Simulation summary

monoclinic CdGe2ZnO4 [Pm, #6] was studied in HSE06, where its formation energy equals -1.19 eV per atom.
Within PBEsol, tetragonal ordered Cs1.5Rb0.5Te [P-4m2, #115] is found to have a formation energy of -1.02 eV per atom.
Within HSE06, La2RhNiB2N2 [P-4m2] is found to have a formation energy of -1.12 eV per atom.
orthorhombic TaGeSi [Cmmm, #65] was studied in r2SCAN+SOC, where its formation energy equals -0.24 eV per atom.
Within optB88-vdW, triclinic In3GaAl2P2As4 [P1, #1] (remark: doubtful: it includes the strain energy of another functional's geometry) is found to have a formation energy of -0.36 eV per atom.
monoclinic TiNbC [Cm, #8] was studied in HSE06, where its formation energy equals -0.71 eV per atom.
Within PET-OMat-S (machine-learned potential), NaLiScMnSe4 [P2/m] is found to have a formation energy of -1.13 eV per atom.
Within PET-OMAD-S (machine-learned potential), triclinic CuHg2GaSe2S2 [P1, #1] is found to have a formation energy of -0.36 eV per atom.
Within r2SCAN, tetragonal Mg3GaN3 [P4/mmm, #123] is found to have a formation energy of -0.57 eV per atom.
Within r2SCAN, Sr2TiGeO6 [Fm-3m] is found to have a formation energy of -2.98 eV per atom.
Within vdW-DF3-opt2, chalcopyrite MgSnAs2 [I-42d] is found to have a formation energy of -0.31 eV per atom.
rhombohedral ordered Ge0.2Sn0.8S [R-3m, #166] was studied in HSE06, where its formation energy equals -0.30 eV per atom.
tetragonal AgLu2AsSe2 [I-4m2, #119] was studied in PET-OMAD-S (machine-learned potential), where its formation energy equals -0.84 eV per atom.
SrMg2Zr3N6 [C2/m] was studied in LDA, where its formation energy equals -1.63 eV per atom.
tetragonal MgScIrPt [P4mm, #99] was studied in TM, where its formation energy equals -0.81 eV per atom.
PtNiSi2 [Pmc21] was studied in PBEsol, where its formation energy equals -0.66 eV per atom.
Within optB88-vdW, tetragonal TiNbGe [P4/nmm, #129] is found to have a formation energy of -0.48 eV per atom.
Within PBEsol, monoclinic CsRbLi3I5 [Cm, #8] is found to have a formation energy of -1.50 eV per atom.
hexagonal BaAu5 [P6/mmm, #191] was studied in WC, where its formation energy equals -0.45 eV per atom.
Within PBEsol, tetragonal CaNiGeSi2 [I4mm, #107] is found to have a formation energy of -0.54 eV per atom.
Within LDA, orthorhombic AuPt3 [Pmmm, #47] (remark: doubtful: it includes the strain energy of another functional's geometry) is found to have a formation energy of 0.07 eV per atom.
NaLiTlSb [R3m] was studied in r2SCAN, where its formation energy equals -0.39 eV per atom.
monoclinic Ca2YAgSe4 [P2/m, #10] was studied in LDA, where its formation energy equals -1.61 eV per atom.
Within rev-vdW-DF2, tetragonal TiRu3C2N2 [I4/mmm, #139] (remark: doubtful: it includes the strain energy of another functional's geometry) is found to have a formation energy of 0.18 eV per atom.
tetragonal Ag2AlBTe4 [I-4, #82] was studied in PBEsol, where its formation energy equals -0.04 eV per atom.
trigonal Hg6S3SeTe2 [P3m1, #156] was studied in LDA (remark: doubtful: it includes the strain energy of another functional's geometry), where its formation energy equals -0.19 eV per atom.
cubic In4As3Bi [P-43m, #215] was studied in HSE06, where its formation energy equals -0.25 eV per atom.
Within PET-MAD-S 1.6 (machine-learned potential), RaCd2Sb2 [P-3m1] is found to have a formation energy of -0.59 eV per atom.
Within LDA, monoclinic AgBO2 [C2/m, #12] (remark: doubtful: it includes the strain energy of another functional's geometry) is found to have a formation energy of -1.68 eV per atom.
Within HSE06, rhombohedral Mg3Zn4Se7 [R3, #146] is found to have a formation energy of -1.10 eV per atom.
Within r2SCAN+SOC, orthorhombic BaAg2InSn [Imm2, #44] is found to have a formation energy of -0.38 eV per atom.
rhombohedral ordered In0.875Al0.125As [R3m, #160] was studied in r2SCAN, where its formation energy equals -0.41 eV per atom.